Simulation summary

At the HISS level, a Co-for-Fe substitution (Co_{Fe}) in L12 Fe3Pt in #221 (1 in 24) (remark: doubtful: the cell isn't fully relaxed) shows an electronic DOS in a window of about ±0.4 eV centered on the Fermi energy of 0.306 states/eV per atom, an electron spin polarization in an energy window around EF of -38.27 %, a total magnetic moment per cell of 77.64 Bohr magnetons and a maximum spin magnetic moment on a single atom of 3.534 Bohr magnetons.

According to r2SCAN+SOC, LaTi2Ir2 in #139 has an electronic DOS in a window of about ±0.4 eV centered on the Fermi energy of 0.838 states/eV per atom.

At the GGA-PBEsol level, a N-for-O substitution (N_{O}) (site 7 of 8) in Hf2ZrTiO8 in #6 (6.25% N) shows a total magnetic moment per cell of 0.999 Bohr magnetons and a maximum spin magnetic moment on a single atom of 0.389 Bohr magnetons.

At the r²SCAN level, MgSn4Te5 in #166 (remark: doubtful: the gap is so narrow that the bands may be crossed or inverted) shows a theoretical bandgap of 0.1 eV.

At the r²SCAN level, a neutral Si-on-Ge antisite defect (Si_{Ge}) in GeSi2 in #141 (30-atom cell) shows a theoretical largest gap near EF of 0.685 eV and a theoretical highest occupied to lowest unoccupied eigenvalue gap of 0.685 eV.

According to HSE, the Hf2NiSi2(010) surface in #12 (5.8 Å film) has a work function Φ of 4.3 eV.

At the r²SCAN level, a neutral B interstitial (B_{i}) in Zr3Ti3Ge2P in #189 (27-atom cell) shows a maximum host-atom displacement of 0.195 Å.

According to r2SCAN+D3(BJ), the (010) surface of LaAuS2 in C2/m (6.9 Å film) has a γ_surf of 0.7 J/m².

At the r2SCAN+rVV10 level, an isolated sheet of RhPoBr in #12 (2 layers) shows a conduction band minimum below the vacuum level of 4.1 eV.

According to MACE-MPA-0 (machine-learned potential), Ti2NbCo4Ge4 in #71 has an isotropic aggregate VS of 3.225 km/s and a Debye characteristic temperature from elastic data of 446.9 K.

According to r²SCAN, the orthorhombic beryllium silicon nitride(100) surface (10.0 Å film) has a γ_surf of 2.6 J/m².

At the r2SCAN+D3(BJ) level, a neutral Se monovacancy (V_{Se}) in TaMo3S6Se2 in #187 (48-atom cell) shows an avg. 1NN radial relaxation around the defect (+ outward, − inward) of -0.102 Å and a maximum host-atom displacement of 0.148 Å.

At the PET-OMat-S (machine-learned potential) level, BaSrAu6Ga4 in #191 shows a single-crystal elastic constant C44 of 18.74 GPa, a maximum zone-centre phonon frequency ω_max of the modelled cell of 194.9 cm^-1, a formation energy referenced to the P6/mmm phases of SrAu3Ga2 and BaAu3Ga2 of 2.146 meV atom⁻¹, a νH of 0.369, a speed of sound (longitudinal, polycrystalline) of 2.972 km/s and an isotropic aggregate VS of 1.355 km/s.

According to PET-MAD-S 1.6 (machine-learned potential), InAlBSb3 in #44 has a Debye characteristic temperature from elastic data of 262.3 K.

According to BEEF-vdW, the TaNiGa(10-10) surface in #189 (21.7 Å film) has a work function Φ of 4.4 eV.

According to GGA-PBEsol, the Mg3Zn2In(110) surface in #123 (9.2 Å film) (remark: doubtful) has an electronic DOS in a window of about ±0.2 eV centered on the Fermi energy of 0.475 states/eV per atom.

According to optB88-vdW, NbSn2S4Se2 in #12 (remark: doubtful: it includes the strain energy of another functional's geometry) has an E_form of -0.5 eV atom⁻¹.

According to HSEsol, RbAg2Cl3 in #71 has a theoretical direct gap Eg,dir of 3.482 eV.

At the MACE-MPA-0 (machine-learned potential) level, Mg2Y2AgAu3 in #107 shows an E_form of -0.6 eV atom⁻¹.

At the DFT-LDA level, Pt2PdB in #63 (remark: doubtful: it includes the strain energy of another functional's geometry) shows an E_form of -0.2 eV atom⁻¹.

At the HSE level, the Ta2Ti3C5(010) surface in #71 (4.4 Å film) shows a theoretical bandgap of 0.0 eV.

At the r2SCAN-L level, ordered InP0.6As0.4 in #12 shows an electronic DOS in a window of about ±0.4 eV centered on the Fermi energy of 0.476 states/eV per atom.

According to DFT-LDA, As3Se2SCl3 in R3 has a volume of 22 Å3/atom.

At the r2SCAN+rVV10 level, a neutral Ta vacancy in TaPt2S3Se3 in P3m1 (36-atom cell) shows an electronic DOS in a window of about ±0.4 eV centered on the Fermi energy of 0.245 states/eV per atom.

According to vdW-DF2, a neutral Al vacancy (site 1 of 9) in Pt4NiCuAl9 in Cm (45-atom cell) has an electronic DOS in a window of about ±0.4 eV centered on the Fermi energy of 0.451 states/eV per atom.

At the HSE06+D3 level, B4Te3SeS4 in #1 shows a volume of 27 Å3/atom.

According to PBEsol+D3(BJ), the (11-20) surface of ZnSiO3 in R3m (11.0 Å film) has a VBM depth below vacuum of 6.8 eV.

At the GGA-PBEsol level, an O-for-C substitution (O_{C}) (next to 4 Hf and 2 Zr) in ordered Hf0.4Zr0.6C in #12 (1 in 15) shows an electronic DOS in a window of about ±0.4 eV centered on the Fermi energy of 0.168 states/eV per atom.

According to GGA-PBEsol, Hf2ZrN2 in #160 has a single-crystal elastic constant C33 of 377.1 GPa, a single-crystal elastic constant C44 of 24.50 GPa, a νH of 0.401, a speed of sound (longitudinal, polycrystalline) of 4.753 km/s, an isotropic aggregate VS of 1.931 km/s and a Debye characteristic temperature from elastic data of 271.0 K.

According to BLYP, the Ca2Ir2GaAl(001) surface in #15 (6.2 Å film) has an electronic DOS in a window of about ±0.2 eV centered on the Fermi energy of 0.527 states/eV per atom.

At the HSE12s level, Sc5Ga2Sn in Fmmm shows an electronic DOS in a window of about ±0.4 eV centered on the Fermi energy of 0.661 states/eV per atom.

According to HSE, the In3AlAs2Sb2(11-20) surface in #156 (4.4 Å film) has a VBM depth below vacuum of 5.7 eV.